First-principles data

compound & space group & system & functional & remark & isotropic HFCC of ²⁹Si [MHz] & anisotropic HF interaction constant b for ²⁹Si (defined by A∥ = a + 2b) [MHz] \\
\hline
4H-silicon carbide & P6$_{3}$mc, #186 & $\mathrm{Al_{Si}}$-$\mathrm{Al_{Si}}$, 4H polytype, charge 0, spin 1, on the quasi-cubic site of Si and the quasi-cubic site of Si, about Cs symmetry, nucleus: Si with 4 C at 1.86 to 1.89 Å, 3.57 Å from the atom with the most spin, mean of 2 alike & PBEsol on HSE06 geometries & the ground state is unsure; probably depends on the cell's size; the isotropic part lacks core polarization & 4.63 & -0.27 \\
silicon (Si) & - & $\mathrm{Au_{Si}}$-$\mathrm{Fe_{i}}$, charge +1, spin 1, about Cs symmetry, nucleus: Si with 3 Si at 2.36 to 2.38 Å, 1 Au at 2.49 Å and 1 Fe at 2.57 Å, 2.57 Å from the atom with the most spin, mean of 2 alike & DD-PBE0 on HSE06 geometries & may be spin-contaminated; the isotropic part lacks core polarization & 13.3 & 5.51 \\